Formula & System & Functional & Remark & Infrared intensity (per cell, field normal to the surface) [km/mol] \\
\hline
α-cristobalite SiO2(101) with 4.9 single silanols per nm² & band of the O-H stretch of hydrogen-bonded OH bonded to Si (one mode per cell) at the reacting site before the step O-HfCl3* + MeOH → O-HfCl2(OMe)* + HCl (earlier: HfCl4 binds at O-H and loses Cl as HCl), 1.6 nm² cell & PBEsol & not checked against measurements & 140 \\